Compound & Space group & Method & Result \\
\hline
Zr2FeGe & P21/m & r²SCAN & crystallographic density D$_{x}$ 7.247 g/cm3; average nearest-neighbour interatomic distance 2.570 angstrom; unit-cell parameter a 5.436 angstrom; lattice parameter b 3.836 angstrom; c 7.295 angstrom; interaxial angle β in the conventional cell 110.5 ° \\
TiY$_{4}$Zn$_{6}$Zr & C2/m, monoclinic & r²SCAN & crystallographic density D$_{x}$ 5.911 g/cm3; unit-cell parameter a 14.62 angstrom; lattice parameter b 4.901 angstrom; c 8.471 angstrom; interaxial angle β in the conventional cell 124.8 ° \\
BrCl$_{3}$KRbTl$_{2}$ & Pm, monoclinic & GGA-PBEsol & lowest zone-centre optic mode frequency (negative when imaginary) 26.69 1/cm; ε$_{∞}$ (isotropic average) 3.312; directionally averaged long-wavelength refractive index 1.820 \\
Pd2AuIn & P4/mmm & GGA-PBEsol & bulk elastic modulus 168 GPa \\
Cd$_{4}$SeTe$_{4}$Zn & R3m, rhombohedral & GGA-PBEsol & atomic volume 31.6 Å^3/atom \\
chalcopyrite AlLiTe$_{2}$ & - & PET-OMat-S+D3(BJ) (machine-learned potential) & atomic volume 28.9 Å^3/atom \\
CaPbS$_{2}$ & R$\bar{3}$m, rhombohedral & HISS & calculated electronic band gap 2.70 eV \\
GeZr2O6 & Cm & GGA-PBEsol & E$_{form}$ -2.76 eV per atom \\
InAlSe3 & R3c & GGA-PBEsol & calculated electronic band gap 0.19 eV \\
AgCd$_{2}$GaS$_{4}$ & I$\bar{4}$2m, tetragonal & GGA-PBEsol & bulk elastic modulus 66 GPa \\
Co$_{7}$NiTi$_{4}$ & P2/m, monoclinic & PET-OMat-S (machine-learned potential) & Debye temperature derived from elastic moduli 504.2 K \\
MgPb$_{2}$S$_{2}$Se & I4/mmm, tetragonal & PET-MAD-S 1.6 (machine-learned potential) & bulk elastic modulus 50 GPa \\